First-principles data

Calculations on an O atom (neighbours Ga at 1.82 Å (which has 4 O), Ga at 1.88 Å (4 O), Zn at 2.03 Å (5 O); 3.13 Å from the defect) at an O vacancy (charge 0; the missing O was bonded to 2 Ga and 1 Zn; nearest metals Ga at 1.6 Å, Ga at 1.9 Å, Zn at 2.6 Å, Ga at 3.0 Å and Ga at 3.1 Å) in amorphous In-Ga-Zn-O (In:Ga:Zn = 1:2:1) (broadening = 1 eV, energy calibrated to expt. ZnO peak) with r2SCAN with half a core hole (remark: such values missed their lab check; a learned potential made the glass) yield an oxygen K-edge XAS onset (0.25 Mb cross-section threshold) of 532.26 eV, a centroid energy of the O K-edge absorption spectrum between 528 and 548 eV of 539.06 eV, a X-ray absorption peak energy Ep (O K edge, 1st of 2 peaks) of 535.4 eV and a hν at the 2nd of 2 O K-edge absorption maxima of 538.4 eV. Calculations on an O atom (neighbours Ga at 1.83 Å (which has 4 O), Ga at 1.87 Å (4 O), In at 2.00 Å (5 O)) in amorphous In-Ga-Zn-O (In:Ga:Zn = 2:3:1) (melt-quench model no. 4, without defects, 1 eV smearing, energy calibration from the experimental ZnO peak position) with LAK with a full core hole on r2SCAN geometries (remark: such values missed their lab check; a learned potential made the glass) yield an oxygen K-edge XAS onset (0.25 Mb cross-section threshold) of 532.64 eV, a centroid energy of the O K-edge absorption spectrum between 528 and 548 eV of 538.85 eV, a X-ray absorption peak energy Ep (O K edge, 1st of 4 peaks) of 535.1 eV, a hν at the 2nd of 4 O K-edge absorption maxima of 536.3 eV, an energy of the 3rd of 4 absorption maxima at the oxygen K edge of 540.3 eV and an O K-edge XANES peak energy (peak 4 of 4) of 543.9 eV. With r2SCAN with half a core hole, we obtain for an O atom (neighbours Ga at 1.86 Å (which has 4 O), Zn at 1.99 Å (5 O), Zn at 2.06 Å (5 O), In at 2.34 Å (6 O)) in amorphous InGaZnO4 of low density (5.24 g/cm³) (defect-free, quenched sample 5, 1 eV broadening, energy scale calibrated to ZnO's measured peak) (remark: such values missed their lab check; a learned potential made the glass) an oxygen K-edge XAS onset (0.25 Mb cross-section threshold) of 532.19 eV, a centroid energy of the O K-edge absorption spectrum between 528 and 548 eV of 538.93 eV, a X-ray absorption peak energy Ep (O K edge, 1st of 2 peaks) of 534.7 eV and a hν at the 2nd of 2 O K-edge absorption maxima of 539.2 eV. Calculations on an O atom (of a hydroxyl; neighbours Zn at 2.07 Å (which has 4 O), Zn at 2.07 Å (4 O), Zn at 2.07 Å (4 O); H at 0.987 Å; 0.99 Å from the defect) at interstitial H (charge +1; as a hydroxyl; nearest metals Zn at 2.3 Å, Zn at 2.3 Å, Zn at 2.6 Å, Zn at 2.9 Å and In at 3.0 Å) in amorphous In-Zn-O with In:Zn = 1:1 (broadening = 1 eV, energy calibrated to expt. ZnO peak) with r2SCAN with half a core hole (remark: such values missed their lab check; a learned potential made the glass) yield an oxygen K-edge XAS onset (0.25 Mb cross-section threshold) of 533.74 eV, a centroid energy of the O K-edge absorption spectrum between 528 and 548 eV of 540.09 eV, a X-ray absorption peak energy Ep (O K edge, 1st of 2 peaks) of 539.1 eV and a hν at the 2nd of 2 O K-edge absorption maxima of 543.5 eV. With r2SCAN with half a core hole, we obtain for an O atom (neighbours Ga at 1.91 Å (which has 4 O), Ga at 1.93 Å (5 O), Ga at 1.99 Å (5 O)) in amorphous Ga-Zn-O with Ga:Zn = 5:1 (melt-quench model no. 2, without defects, 1 eV smearing, energy calibration from the experimental ZnO peak position) (remark: such values missed their lab check; a learned potential made the glass) an oxygen K-edge XAS onset (0.25 Mb cross-section threshold) of 532.30 eV, a centroid energy of the O K-edge absorption spectrum between 528 and 548 eV of 539.59 eV, a X-ray absorption peak energy Ep (O K edge, 1st of 3 peaks) of 534.2 eV, a hν at the 2nd of 3 O K-edge absorption maxima of 541.2 eV and an energy of the 3rd of 3 absorption maxima at the oxygen K edge of 547.3 eV. Calculations on an O atom (neighbours Ga at 1.87 Å (which has 5 O), In at 2.08 Å (4 O), In at 2.21 Å (5 O); 1.61 Å from the defect) at an O vacancy (charge +2; the missing O was bonded to 2 In, 1 Ga and 1 Zn; nearest metals In at 2.1 Å, Ga at 2.4 Å, In at 2.7 Å, Zn at 2.7 Å and In at 3.5 Å) in amorphous In-Ga-Zn-O (In:Ga:Zn = 2:1:1) (broadening = 1 eV, energy calibrated to expt. ZnO peak) with r2SCAN with half a core hole (remark: such values missed their lab check; a learned potential made the glass) yield an oxygen K-edge XAS onset (0.25 Mb cross-section threshold) of 531.66 eV, a centroid energy of the O K-edge absorption spectrum between 528 and 548 eV of 538.70 eV, a X-ray absorption peak energy Ep (O K edge, 1st of 4 peaks) of 534.5 eV, a hν at the 2nd of 4 O K-edge absorption maxima of 537.0 eV, an energy of the 3rd of 4 absorption maxima at the oxygen K edge of 544.2 eV and an O K-edge XANES peak energy (peak 4 of 4) of 547.5 eV. Calculations on an O atom (neighbours Ga at 1.83 Å (which has 4 O), Zn at 1.86 Å (4 O), In at 2.17 Å (6 O); 2.95 Å from the defect) at an O vacancy (charge 0; the missing O was bonded to 2 In and 1 Zn; nearest metals In at 1.6 Å, In at 2.3 Å, Ga at 2.8 Å, Zn at 2.9 Å and Ga at 3.4 Å) in amorphous In-Ga-Zn-O (In:Ga:Zn = 3:2:1) (broadening = 1 eV, energy calibrated to expt. ZnO peak) with r2SCAN with half a core hole (remark: such values missed their lab check; a learned potential made the glass) yield an oxygen K-edge XAS onset (0.25 Mb cross-section threshold) of 532.41 eV, a centroid energy of the O K-edge absorption spectrum between 528 and 548 eV of 538.84 eV, a X-ray absorption peak energy Ep (O K edge, 1st of 3 peaks) of 535.7 eV, a hν at the 2nd of 3 O K-edge absorption maxima of 538.0 eV and an energy of the 3rd of 3 absorption maxima at the oxygen K edge of 545.7 eV. With r2SCAN with a full core hole, we obtain for the mean spectrum of 8 random O atoms in amorphous Ga-Zn-O with Ga:Zn = 1:2 (melt-quench model no. 2, without defects, 1 eV smearing, energy calibration from the experimental ZnO peak position) (remark: such values missed their lab check; a learned potential made the glass) an oxygen K-edge XAS onset (0.25 Mb cross-section threshold) of 532.37 eV, a centroid energy of the O K-edge absorption spectrum between 528 and 548 eV of 538.64 eV and an O K-edge NEXAFS peak energy (sole peak) of 534.5 eV. With r2SCAN with a full core hole, we obtain for an O atom (neighbours Ga at 1.81 Å (which has 4 O), Zn at 1.89 Å (4 O), Zn at 1.98 Å (5 O)) in amorphous In-Ga-Zn-O (In:Ga:Zn = 1:4:1) (melt-quench model no. 5, without defects, 1 eV smearing, energy calibration from the experimental ZnO peak position) (remark: such values missed their lab check; a learned potential made the glass) an oxygen K-edge XAS onset (0.25 Mb cross-section threshold) of 532.30 eV, a centroid energy of the O K-edge absorption spectrum between 528 and 548 eV of 538.58 eV, a X-ray absorption peak energy Ep (O K edge, 1st of 4 peaks) of 535.4 eV, a hν at the 2nd of 4 O K-edge absorption maxima of 537.8 eV, an energy of the 3rd of 4 absorption maxima at the oxygen K edge of 542.0 eV and an O K-edge XANES peak energy (peak 4 of 4) of 545.0 eV. Calculations on an O atom (neighbours Zn at 1.90 Å (which has 3 O), Zn at 1.93 Å (3 O), Zn at 1.95 Å (5 O), Zn at 2.04 Å (5 O)) in amorphous Ga-Zn-O with Ga:Zn = 1:5 (melt-quench model no. 2, without defects, 1 eV smearing, energy calibration from the experimental ZnO peak position) with LAK with a full core hole on r2SCAN geometries (remark: such values missed their lab check; a learned potential made the glass) yield an oxygen K-edge XAS onset (0.25 Mb cross-section threshold) of 531.81 eV, a centroid energy of the O K-edge absorption spectrum between 528 and 548 eV of 538.66 eV, a X-ray absorption peak energy Ep (O K edge, 1st of 4 peaks) of 532.8 eV, a hν at the 2nd of 4 O K-edge absorption maxima of 536.4 eV, an energy of the 3rd of 4 absorption maxima at the oxygen K edge of 541.4 eV and an O K-edge XANES peak energy (peak 4 of 4) of 545.4 eV. With r2SCAN with half a core hole, we obtain for an O atom (neighbours Ga at 1.82 Å (which has 4 O), In at 2.12 Å (6 O), In at 2.15 Å (6 O)) in amorphous In-Ga-O with In:Ga = 1:2 (melt-quench model no. 6, without defects, 1 eV smearing, energy calibration from the experimental ZnO peak position) (remark: such values missed their lab check; a learned potential made the glass) an oxygen K-edge XAS onset (0.25 Mb cross-section threshold) of 531.76 eV, a centroid energy of the O K-edge absorption spectrum between 528 and 548 eV of 539.15 eV, a X-ray absorption peak energy Ep (O K edge, 1st of 5 peaks) of 533.8 eV, a hν at the 2nd of 5 O K-edge absorption maxima of 537.9 eV, an energy of the 3rd of 5 absorption maxima at the oxygen K edge of 540.8 eV and an O K-edge XANES peak energy (peak 4 of 5) of 543.3 eV. Calculations on an O atom (neighbours Zn at 1.96 Å (which has 4 O), Zn at 2.05 Å (4 O), In at 2.22 Å (6 O), In at 2.24 Å (5 O)) in amorphous In-Zn-O with In:Zn = 1:2 (melt-quench model no. 1, without defects, 1 eV smearing, energy calibration from the experimental ZnO peak position) with r2SCAN with a full core hole (remark: such values missed their lab check; a learned potential made the glass) yield an oxygen K-edge XAS onset (0.25 Mb cross-section threshold) of 531.31 eV, a centroid energy of the O K-edge absorption spectrum between 528 and 548 eV of 538.59 eV, a X-ray absorption peak energy Ep (O K edge, 1st of 2 peaks) of 532.8 eV and a hν at the 2nd of 2 O K-edge absorption maxima of 537.8 eV. With r2SCAN with a full core hole, we obtain for the mean spectrum of 8 random O atoms in amorphous Ga-Zn-O with Ga:Zn = 1:1 (melt-quench model no. 7, without defects, 1 eV smearing, energy calibration from the experimental ZnO peak position) (remark: such values missed their lab check; a learned potential made the glass) an oxygen K-edge XAS onset (0.25 Mb cross-section threshold) of 532.41 eV, a centroid energy of the O K-edge absorption spectrum between 528 and 548 eV of 538.66 eV and an O K-edge NEXAFS peak energy (sole peak) of 534.7 eV. Calculations on an O atom (neighbours In at 2.12 Å (which has 5 O), In at 2.19 Å (4 O), In at 2.33 Å (5 O), Zn at 2.37 Å (4 O); 2.43 Å from the defect) at an O vacancy (charge +2; the missing O was bonded to 3 In; nearest metals In at 2.3 Å, In at 2.5 Å, In at 2.8 Å, In at 3.2 Å and In at 3.2 Å) in amorphous In-Zn-O with In:Zn = 5:1 (broadening = 1 eV, energy calibrated to expt. ZnO peak) with LAK with a full core hole on r2SCAN geometries (remark: such values missed their lab check; a learned potential made the glass) yield an oxygen K-edge XAS onset (0.25 Mb cross-section threshold) of 531.20 eV, a centroid energy of the O K-edge absorption spectrum between 528 and 548 eV of 537.71 eV, a X-ray absorption peak energy Ep (O K edge, 1st of 3 peaks) of 532.3 eV, a hν at the 2nd of 3 O K-edge absorption maxima of 541.4 eV and an energy of the 3rd of 3 absorption maxima at the oxygen K edge of 543.9 eV.